{"compound": "Ca2Sb", "space_group": "I4/mmm", "system": "(101) surface", "method": "r²SCAN+rVV10", "E_surf [J m-2]": 0.76}
{"compound": "Al5Mn2", "space_group": "P6_3/mmc, No. 194", "system": "(21-32) facet", "method": "r2SCAN meta-GGA", "work function [eV]": 4.22}
{"compound": "Ir3Sc4", "space_group": "R-3, No. 148", "system": "(4-3-11) facet", "method": "r2SCAN meta-GGA", "E_surf [J m-2]": 1.53}
{"compound": "AlZnDy", "space_group": "P6_3/mmc, No. 194", "method": "r2SCAN meta-GGA", "volume [Å³/atom]": 20.5}
{"compound": "V5CuO12", "space_group": "C2, No. 5", "method": "HSE06 hybrid DFT", "enthalpy of formation [eV atom⁻¹]": -2.28}
{"compound": "Be2ZnSe3", "space_group": "Cc, No. 9", "method": "HSE06 hybrid DFT", "computed band gap [eV]": 3.53}
{"compound": "Li2TeS3", "space_group": "P21/c", "method": "r2SCAN meta-GGA", "bulk modulus B [GPa]": 26}
{"compound": "Rb2SiAs2", "space_group": "Ibam", "method": "r²SCAN+rVV10", "volume [Å³/atom]": 31.7}
{"compound": "Sr2OTe", "space_group": "P4/nmm, No. 129", "method": "HSE06 hybrid DFT", "enthalpy of formation [eV atom⁻¹]": -2.12}
{"compound": "CdVO3", "space_group": "Pnma", "method": "PBEsol+DMFT at 600 K", "magnetic-ion share of the DOS at whichever edge of that gap has the smaller share [%]": 83}
{"compound": "Sr2H3I", "space_group": "P-3m1, No. 164", "method": "HSE06 hybrid DFT", "computed band gap [eV]": 3.00}
{"compound": "CdSeO4", "space_group": "F-43m, No. 216", "method": "r2SCAN meta-GGA", "G [GPa]": 2, "Young's modulus [GPa]": 5}
{"compound": "Ti6Ga2C", "space_group": "P4/mmm", "method": "DFT (PBEsol)", "magnetization M [μB per atom]": 0.00}
{"compound": "GaScO3", "space_group": "P6_3cm, No. 185", "method": "r2SCAN meta-GGA", "computed band gap [eV]": 3.93}
{"compound": "AlCo6Sc12", "space_group": "Im-3, No. 204", "method": "PBEsol+DMFT at 600 K with a fixed double counting, paramagnetic", "gap in the paramagnetic DMFT spectral function [eV]": 0.0, "mass enhancement m*/m from DFT+DMFT": 1.13, "γ per formula unit (DMFT) [mJ/(mol K²)]": 45.6, "largest DMFT instantaneous on-site magnetic moment (z component) [Bohr magnetons]": 1.40, "largest screened local moment along one axis from paramagnetic DMFT [Bohr magnetons]": 0.12}
{"compound": "Fe4O5", "space_group": "Cmcm, No. 63", "method": "r²SCAN+U", "computed minimum vertical gap between the valence and conduction bands [eV]": 0.96}
{"compound": "In5Ni", "space_group": "Pmma, No. 51", "system": "(211) facet, treated as non-magnetic", "method": "r2SCAN meta-GGA", "work function [eV]": 4.07}
{"compound": "HgBaO2", "space_group": "R-3m, No. 166", "method": "r2SCAN meta-GGA", "magnetization M [μB per atom]": 0.00}
{"compound": "Dy4NiTl", "space_group": "F-43m", "method": "r2SCAN meta-GGA", "volume [Å³/atom]": 25.7}
{"compound": "FeTaSi", "space_group": "Pnma, No. 62", "method": "r2SCAN meta-GGA", "volume [Å³/atom]": 13.6}
{"compound": "Ta3ZrN6", "space_group": "P2_1/m, No. 11", "method": "r2SCAN meta-GGA", "G [GPa]": 175, "Young's modulus [GPa]": 444}
{"compound": "Al5Ti3", "space_group": "Pmmm, No. 47", "method": "r2SCAN meta-GGA", "G [GPa]": 87, "Young's modulus [GPa]": 210}
{"compound": "Cd2Ge2As3N", "space_group": "C2, No. 5", "system": "(110) facet", "method": "r2SCAN meta-GGA", "E_surf [J m-2]": 0.69}
{"compound": "NbSi", "space_group": "Cmcm", "system": "(101) surface", "method": "r2SCAN meta-GGA", "E_surf [J m-2]": 1.44}